DFT results

Within r2SCAN+SOC, a neutral vacancy on the Rh sublattice (VRh) in YRhAu2 in P4/mmm (relative to the pure elements, supercell of 32 atoms) is found to have a formation enthalpy of 1.4 eV.
Within MS0, a neutral vacancy on the Mg sublattice (VMg) in MgWPt2 in P4/mmm (relative to the pure elements, supercell of 32 atoms) (remark: doubtful: it includes the strain energy of another functional's geometry) is found to have a formation enthalpy of 1.9 eV.
A neutral Bi vacancy in PtPdAuBi in F-43m (32-atom cell, from the pure elements) was studied in PBEsol (remark: doubtful), where its formation enthalpy equals 1.4 eV.
A neutral vacancy on the Al sublattice (VAl) in ScGa3Al2N6 in P-4m2 (relative to the pure elements, supercell of 48 atoms) was studied in HSE06 (remark: doubtful: it includes the strain energy of another functional's geometry), where its formation enthalpy equals 9.0 eV.